DFT results

amorphous HfO2 with 6.7 OH per nm², then modified (added HCl: 6.7 per nm²), recoil ejection of H3O from the surface, kick along the outward normal to the group H3O as a whole, which has no covalent bonds to the surface and whose O lies 0.41 Å below the highest atom, 1.19 nm² cell at 0 K
functional: r2SCAN molecular dynamics
remark: not checked against measurements; may be off, as the trajectory didn't conserve energy well; a learned potential made the glass
estimated final outward KE of escaped H2O following a recoil of 3.361 eV: 0.01 eV